compound	symmetry	system	functional	remark	result
RbAgB₂F₈	#38	-	PBEsol	-	highest Γ-point phonon frequency of the simulation cell 1056 cm-1
ordered Ba₀.₅Sr₀.₅FI	#166	(112̄0) facet, 8.5 Å film	PBE	-	calculated min. direct gap 3.408 eV
ordered TaNbMo₀.₅W₀.₅P₃	#38	-	PBE	doubtful: it includes the strain energy of another functional's geometry	excess enthalpy over a mechanical mixture of Amm2 TaNbMoP₃ and Amm2 TaNbWP₃ -0.351 meV/atom
BiSbSeTe₂	#160	nanosheet, 1 layer	HSE06@PBE	doubtful	IP 5.32 eV
CeHfN₂	#123	-	PBE	-	mean density of states in a window of roughly ±0.2 eV centred on E_F 0.691 states/eV per atom; Fermi-surface average of v_F 4.113 10⁵ m/s
FeTe2	-	(010) film, about 9 Å thick, with S for the outermost Te	PBE	-	vacuum work function 4.92 eV
WGeSi	#63	(001) facet, 9.3 Å film	PBE	-	mean density of states in a window of roughly ±0.2 eV centred on E_F 0.642 states/eV per atom
Hg2SSe	P3m1	Bi substituting for S (site 1 of 2), 1 in 8	r²SCAN+rVV10	doubtful: the moment doesn't fit the electron count, so bands are partly filled on this k-mesh	net magnetic moment of the simulation cell (spin only) 0.667 Bohr magnetons; maximum site-projected spin moment 0.121 Bohr magnetons